DFT results

An In atom (neighbours O at 2.10, 2.17, 2.19, 2.21, 2.25 and 2.34 Å; nearest metal Ga at 2.97 Å; 4.35 Å from the defect) at an O vacancy (charge +1; the missing O was bonded to 1 Ga and 2 Zn; nearest metals Ga at 1.7 Å, Zn at 2.1 Å, Zn at 2.4 Å, Ga at 3.2 Å and Ga at 3.4 Å) in InGaZnO₄ with an amorphous structure was studied in LAK on r²SCAN geometries (remark: a learned potential made the glass; it may ionize in a larger cell; this form is never the stable one in HSE06), where its integrated s spin density within the atom's PAW sphere equals 0.002 electrons, its p spin population ρ_p inside the atom's PAW sphere equals 0.000 electrons and its local d spin magnetization in the PAW sphere equals 0.000 electrons.